Computed values

| Formula | Space group | Theory | Result |
|---|---|---|---|
| tetragonal K₄TcO₅ | I4 | r2SCAN shifted to the HSE06 gap | real part of the refractive index at 589 nm with the electric field perpendicular to c 2.10; refractive index along the c axis at 589 nm 1.82 |
| tetragonal Ra₂ZrSe₄ | I4/mmm | r2SCAN+rVV10 shifted to the HSE06 gap | real part of the refractive index at 589 nm with the electric field perpendicular to c 3.38; refractive index along the c axis at 589 nm 3.23 |
| tetragonal NaAcS₂ | I4₁/amd | r2SCAN+rVV10 shifted to the HSE06 gap | real part of the refractive index at 589 nm with the electric field perpendicular to c 2.25; refractive index along the c axis at 589 nm 2.24 |
| K3TbBi2Te6 | C2/m | r2SCAN+rVV10 shifted to the HSE06 gap | refractive index along c* at a wavelength of 589 nm 3.17; na(589 nm) 3.99; index of refraction along b at a wavelength of 589 nm 3.99 |
| trigonal TbErGeBr₂ | P3m1 | r2SCAN+rVV10 shifted to the HSE06 gap | real part of the refractive index at 589 nm with the electric field perpendicular to c 2.40; refractive index along the c axis at 589 nm 3.11 |
| Gd6TcO12 | R-3 | r2SCAN shifted to the HSE06 gap | real part of the refractive index at 589 nm with the electric field perpendicular to c 2.33; refractive index along the c axis at 589 nm 2.29 |
| MgBeSn2As4 | I-4 | r2SCAN+rVV10 shifted to the HSE06 gap | real part of the refractive index at 589 nm with the electric field perpendicular to c 3.94; refractive index along the c axis at 589 nm 3.84 |
| tetragonal Al₂CrS₄ | I-4 | r2SCAN shifted to the HSE06 gap | real part of the refractive index at 589 nm with the electric field perpendicular to c 2.27; refractive index along the c axis at 589 nm 2.22 |
| tetragonal K₂SBr₂Cl₄ | I4/m | r2SCAN+rVV10 shifted to the HSE06 gap | real part of the refractive index at 589 nm with the electric field perpendicular to c 2.40; refractive index along the c axis at 589 nm 2.87 |
| triclinic C₁₃H₁₃ClCuN₂O₂ | P-1 | r2SCAN+rVV10 shifted to the HSE06 gap | index of refraction at 21° to the a-axis for a wavelength of 589 nm 1.67; refractive index at 47° from [001] at a wavelength of 589 nm 2.04; index of refraction at 589 nm along a principal axis tilted 38° from b 2.68 |
| AlAsS4 | P222 | r2SCAN+rVV10 shifted to the HSE06 gap | na(589 nm) 2.30; index of refraction along b at a wavelength of 589 nm 2.28; refractive index along the c axis at 589 nm 2.18 |
| Rb2PbPu3O12 | R-3m | r2SCAN shifted to the HSE06 gap | real part of the refractive index at 589 nm with the electric field perpendicular to c 2.33; refractive index along the c axis at 589 nm 2.18 |